Computed values

Q: What does r²SCAN give for Hf6CuAuAl4 (I4/mmm)?
A: The calculated density is 10.89 g/cm³, the average nearest-neighbor distance ⟨dNN⟩ is 2.924 Å, the lattice parameter a is 4.252 Å, the unit-cell parameter c is 24.28 Å and the mean distance between the Hf site and its first-shell neighbors is 3.072 Å.